Simulation summary

According to r²SCAN molecular dynamics, the recoil ejection of Cl from the surface of Si0.5Ge0.5(100)-(2×1), with one H on each dimer atom, then modified (H replaced by Cl: 3.3 per nm²) (kick along the outward normal to the Cl atom, which has 1 Cl-Si bond to the surface and is outermost, 1.22 nm² cell at 0 K, one trajectory after a recoil of 5.075 eV) has a sphere-integrated magnetic moment on the Cl after 10.13 fs of 0.00 μB, a sphere-integrated magnetic moment on the Cl after 22.36 fs of 0.00 μB, a sphere-integrated magnetic moment on the Cl after 35.56 fs of 0.00 μB, a sphere-integrated magnetic moment on the Cl after 53.16 fs of 0.00 μB and a sphere-integrated magnetic moment on the Cl after 77.36 fs of 0.44 μB.